First-principles data

Mg3CdHgSSe4 in Pm, -1.2% biaxial strain in the (001) plane
functional: HSE06@PBE
theoretical smallest direct gap: 1.551 eV